Calculated properties

Formula & System & Method & Remark & Result \\
\hline
Au(111) deposited on MgO(110) (rock salt structure) & - & r2SCAN+rVV10 with HSE06 band edges & - & n-type barrier height 3.92 eV \\
interface of Sr$_x$Pb$_{1-x}$TiO$_3$ (x = 0.5) with YLuO$_3$, coherently strained to (001)-oriented KTaO$_3$ & - & a dielectric-dependent hybrid + spin-orbit coupling & this method failed a lab check: barrier for electrons & conduction band discontinuity ΔE$_c$ (positive if higher in YLuO$_3$) 3.052 eV \\
GaP(110) on BaSiO$_3$(001) & - & r2SCAN+rVV10 with HSE06 band edges & - & valence band discontinuity ΔE$_v$ (positive if higher in GaP) 3.33 eV; conduction band discontinuity ΔE$_c$ (positive if higher in GaP) -0.92 eV \\
interface of In$_x$Al$_{1-x}$Sb (x = 0.1875) with In$_x$Al$_{1-x}$Sb (x = 0.5), coherently strained to (001)-oriented Al$_{0.6875}$Ga$_{0.3125}$Sb & - & HSE06 + spin-orbit coupling & - & conduction band discontinuity ΔE$_c$ (positive if higher in In$_{0.5}$Al$_{0.5}$Sb) -0.087 eV; valence band discontinuity ΔE$_v$ (positive if higher in In$_{0.1875}$Al$_{0.8125}$Sb) -0.200 eV; theoretical bandgap of In$_{0.1875}$Al$_{0.8125}$Sb 1.368 eV; theoretical bandgap of In$_{0.5}$Al$_{0.5}$Sb 1.082 eV \\
SmRh(110)/BAs(110) & - & r2SCAN+rVV10 with HSE06 band edges & this method failed a lab check: a barrier's change between two metals on one substrate; 4f levels left out & n-type barrier height 0.93 eV; p-type barrier height 0.82 eV \\
YRh in contact with InAlAs$_2$(001) & - & r2SCAN with HSE06 band edges & this method failed its lab check & n-type barrier height 0.20 eV; p-type barrier height 1.16 eV \\
CaAg(111)/GaTe(20$\bar{1}$) & - & r2SCAN+rVV10 with HSE06 band edges & this method failed a lab check: a barrier's change between two metals on one substrate & n-type barrier height 0.48 eV; p-type barrier height 1.17 eV \\
Mo$_x$W$_{1-x}$Te$_2$ (x = 0.5)/PtTeS heterobilayer & - & HSE06 with r2SCAN's spin-orbit shift & unreliable, as it has next to no gap & theoretical bandgap of PtTeS 1.230 eV; theoretical bandgap of Mo$_{0.5}$W$_{0.5}$Te$_2$ 1.286 eV \\
Cmcm Ta3N5(001) on Fddd BaAu2P4(111) & - & r2SCAN+rVV10 & - & smallest cross-interface atomic separation 1.69 Å; interface dipole potential -0.24 eV \\
LaRh$_2$(110)/B$_6$P(10$\bar{1}$1) & - & r2SCAN+rVV10 with HSE06 band edges & this method failed a lab check: a barrier's change between two metals on one substrate & n-type barrier height 1.73 eV; p-type barrier height 1.47 eV \\
Ni(111) deposited on LaAlO$_3$(10$\bar{1}$4) (rhombohedral perovskite structure) & - & r2SCAN+rVV10 & this method failed a lab check: a work of adhesion's change between two substrates & work of separation 1.51 J m-2; work of adhesion (limited to the metal's work of cohesion) 1.51 J m-2; θ$_c$ 113 degrees \\
AlInN$_2$(100) [wurtzite (11-20)]/Cu$_2$HgGeS$_4$(001) & - & r2SCAN+rVV10 & - & work of separation 1.29 J m-2; smallest cross-interface atomic separation 1.89 Å; interface dipole potential -0.11 eV \\
P63/mmc Ti3Al(10-10) on R-3m RbNdSe2(0001) & - & r2SCAN+rVV10 & - & smallest cross-interface atomic separation 3.51 Å; interface dipole potential 2.06 eV \\
PtSi(100)/LaSe(100) & - & r2SCAN+rVV10 & - & work of separation 2.12 J m-2; smallest cross-interface atomic separation 2.81 Å; contact potential difference Φ(PtSi) − Φ(LaSe) 2.87 eV \\
chlorine on an interstitial interface site of a PtSi(110) film on Si(111) & 1.3×10¹⁴ atoms/cm² & HSE06 & another sort of site lies lower; a lone dopant may differ; an idealized interface; the same calculation in r2SCAN failed its lab check & n-type Schottky barrier height 0.56 eV; p-type Schottky barrier height 0.59 eV \\
P213 RhSi(100) on R-3c TeO3(10-11) & - & r2SCAN+rVV10 & this method failed a lab check: work of separation & work of separation 3.36 J m-2 \\